DFT results

Within HSE06 hybrid DFT, Mo<sub>4</sub>Al<sub>3</sub>SiGe<sub>4</sub> in Imm2 (remark: doubtful: it includes the strain energy of another functional's geometry) is found to have a mixing energy relative to MoAlGe and MoSiGe in the I4mm structure of -8.714 meV/atom.

Within r2SCAN meta-GGA, Sc2Cu3AgAl6 in P-6m2 is found to have an electronic DOS in a window of about ±0.4 eV centered on the Fermi energy of 0.279 states/eV per atom and a mixing energy relative to ScCu<sub>2</sub>Al<sub>3</sub> and ScAg<sub>2</sub>Al<sub>3</sub> in the P6/mmm structure of 8.579 meV/atom.

Pd<sub>7</sub>Ag in Fm-3m was studied in r2SCAN meta-GGA, where its electronic DOS in a window of about ±0.4 eV centered on the Fermi energy equals 1.319 states/eV per atom.

An In<sub>Fe</sub> center in Li<sub>2</sub>FeBr<sub>4</sub> in Cmmm (1 of 4 replaced) was studied in HSE06 hybrid DFT, where its calculated E<sub>LUMO</sub> − E<sub>HOMO</sub> equals 0.754 eV, its net spin magnetic moment per cell equals 11 Bohr magnetons and its largest atomic spin magnetic moment equals 3.643 Bohr magnetons.

A Te<sub>P</sub> center in rock-salt InP in Fm-3m (1 of 27 replaced) was studied in HSE06 hybrid DFT (remark: doubtful: it includes the strain energy of another functional's geometry), where its substitution energy E<sub>sub</sub> equals -0.47 eV.

Within optB88-vdW, a neutral F interstitial in Hf3S5Te in P31m (27-atom cell, from the pure elements) (remark: doubtful: it includes the strain energy of another functional's geometry) is found to have an energy of formation of -2.05 eV.

Within vdW-DF3-opt1, the (11-20) surface of YScPd2Ga2 in P-3m1 (4.4 Å film) is found to have a calculated VBM–CBM gap of 0.00 eV.

A (11-20)-oriented surface of Au<sub>3</sub>Sb<sub>2</sub> in R-3m (5.9 Å thick film) was studied in DFT (PBEsol), where its surface formation energy equals 0.77 J m⁻².

A freestanding sheet of ordered Hf<sub>0.75</sub>Ti<sub>0.25</sub>S<sub>0.75</sub>Se<sub>1.25</sub> was studied in HSE06 hybrid DFT, where its ionization potential (IP) equals 6.14 eV.

A film, in (0001) orientation, of Ba (roughly 14 Å in thickness, outermost Ba sites occupied by Eu) was studied in DFT (PBEsol) (remark: doubtful), where its electronic DOS in a window of about ±0.2 eV centered on the Fermi energy equals 1.375 states/eV per atom.

A Ta<sub>Zn</sub> center in chalcopyrite ZnSnAs<sub>2</sub> in I-42d (1 of 8 replaced) was studied in HSE12s (remark: doubtful), where its net spin magnetic moment per cell equals 1 Bohr magnetons and its largest atomic spin magnetic moment equals 0.573 Bohr magnetons.

Within r2SCAN meta-GGA, ordered Cu<sub>2</sub>GeSTe<sub>0.5</sub>Se<sub>1.5</sub> in P1 is found to have an average nearest-neighbor distance around Te (CN = 4) of 2.545 Å.

Ruddlesden-Popper Sr<sub>3</sub>Fe<sub>2</sub>O<sub>6</sub> in I4/mmm was studied in vdW-DF2 (remark: not the ground state), where its electronic DOS in a window of about ±0.4 eV centered on the Fermi energy equals 0.517 states/eV per atom, its spin polarization P close to the Fermi level equals -67.40 % and its largest atomic spin magnetic moment equals 3.321 Bohr magnetons.

A (110)-oriented surface of Ti<sub>3</sub>InAl<sub>2</sub> in P4/mmm (8.1 Å thick film) was studied in HSE06 hybrid DFT, where its calculated VBM–CBM gap equals 0.00 eV.

Within HSE06+D3(BJ), a freestanding sheet of Hf<sub>2</sub>VS<sub>3</sub>Se<sub>3</sub> in Cm (thickness of 2 layers) (remark: doubtful) is found to have an electron affinity (EA) of 5.66 eV.

Mg<sub>7</sub>PTe<sub>8</sub> in Cm (two solute atoms far from each other) was studied in DD-r2SCANH, where its calculated widest band gap in the vicinity of the Fermi level equals 1.490 eV and its calculated E<sub>LUMO</sub> − E<sub>HOMO</sub> equals 1.490 eV.